Crystal  Case  Theory  Remark  Reaction energy (from the separated reactants to the separated products) [eV]
hydroxylated monoclinic ZrO₂(1̄11) with 4.5 bridging OH nm⁻²  reaction [C4H8O]H* + Ru(EtCp)2 → [C4H8O]Ru(EtCp)* + EtCpH (Ru(EtCp)2 = bis(ethylcyclopentadienyl)ruthenium) at a full inhibitor layer of butanal (bound by butanal + H* → C4H9O*; 3.0 per nm²), less one molecule per cell,, 1.33 nm² cell  rev-vdW-DF2//r2SCAN+rVV10  not checked against measurements; the separated products may be too high  1.90